Computed values

| crystal | symmetry | theory | computed electronic band gap Eg with SOC included [eV] | experiment |
|---|---|---|---|---|
| Ni2SbTe | P-6m2 | DFT-r2SCAN | 0.00 | - |
| tetragonal La2Sb2TeS | P4mm | DFT-HSE06 | 0.00 | - |
| cubic Zn13Yb | Fm-3c | DFT-r2SCAN | 0.00 | - |
| rhombohedral PaSc3Rb4Se8 | R-3m | r²SCAN+rVV10 | 0.00 | - |
| PdTe | R-3m | DFT-HSE06 | 0.00 | PdTe (NiAs type, P63/mmc): band gap 0 eV (a metal, no gap) |
| Ti6CoSn2 | P-62m | DFT-r2SCAN | 0.00 | - |
| AuSb3S | P21/m | r²SCAN+rVV10 | 0.00 | - |
| tetragonal ZnPdRhHf | I-4m2 | DFT-r2SCAN | 0.00 | - |
| rhombohedral Y8Ge3SbTe4 | R-3m | r²SCAN+rVV10 | 0.00 | - |
| Mg13Ir3 | R-3c | DFT-r2SCAN | 0.00 | - |
| CaHfAs2 | R-3m | DFT-r2SCAN | 0.00 | - |
| LiAg2NpS4 | P2/m | DFT-r2SCAN | 0.00 | - |